DFT results

MACE-MPA-0 (machine-learned potential) gives ordered Hg0.2Zn0.8S0.2Te0.8 [I-4, no. 82] a bulk modulus of 44 GPa.
DFT-PBEsol gives Ta4CN [C2/m] a bulk modulus of 281 GPa.
BEEF-vdW predicts that ordered PdSe0.75S1.25 [P3m1, no. 156] has a bulk modulus of 41 GPa.
PET-OMAD-S (machine-learned potential) gives VTaGe4 [C2/m, no. 12] a bulk modulus of 145 GPa.
PET-OMat-S (machine-learned potential) gives W2IrRu [P4/mmm] a bulk modulus of 317 GPa.
GAM gives LaIrCu [P-6m2] (remark: doubtful: it relaxed to a cell whose proportions differ from the given one's by over 8%) a bulk modulus of 77 GPa.
PET-OMat-S (machine-learned potential) gives Ni5PtB6 [Cm, no. 8] a bulk modulus of 188 GPa.
DFT-PBEsol predicts that WIn2SbO8 [Cmmm, no. 65] has a bulk modulus of 163 GPa.